DFT results

- orthorhombic Zn3CrN4 (#31): r2SCAN formation energy -0.27 eV/atom
- tetragonal OsIr2 (#139), (105)-oriented surface: r2SCAN+rVV10 surface energy 3.51 J/m2
- monoclinic Sr4ON (#10), (111)-oriented surface: r2SCAN surface energy 0.37 J/m2
- BaO3 (P-421m): the study of doping limits (r2SCAN+rVV10, against HSE06's band edges) p-type doping limit above the valence-band top 0.40 eV, n-type doping limit below the conduction-band bottom 2.54 eV
- tetragonal Sc2Ge2O7 (#92), (101)-oriented surface: r2SCAN surface energy 1.21 J/m2
- WPtAg (P4/nmm): r2SCAN net magnetic moment 0.00 μB/atom
- orthorhombic CsHf5Nb3Zn2Bi4 (#25): r2SCAN+rVV10 volume 26.0 Å³/atom
- orthorhombic PbB2O4 (#60), compare: mixture: LDA against the same mixture relaxed again energy in LDA above the mixture of its competing phases 83 meV per atom
- alpha-Al2O3: r2SCAN density 3.99 g/cm³, energy above competing phases -314 meV/atom, cohesive energy 6.45 eV/atom; vs experimental value: density 3.98 g/cm³ (corundum), cohesive energy 3052 kJ/mol (α, 0 K, from formation enthalpies)
- tetragonal HfZr3Pd2 (#99): r2SCAN density 9.29 g/cm³, energy above competing phases 0 meV/atom, cohesive energy 5.77 eV/atom, states at Fermi level 0.60 per eV per atom
- monoclinic LiMgFeCr2VO8 (#12), (001)-oriented surface: RPBE adsorption energy of O by RPBE 0.52 eV, adsorption energy of CO by RPBE -1.45 eV, adsorption energy of O less that of CO by RPBE 1.98 eV
- Ag3In4O8 (R-3m): r2SCAN (remark: the magnetic order is undecided) largest atomic moment 0.12 μB, magnetisation 0.04 T, size of the spin polarisation at Fermi level 38 %, lead of parallel spins over the best other order 2 meV per magnetic atom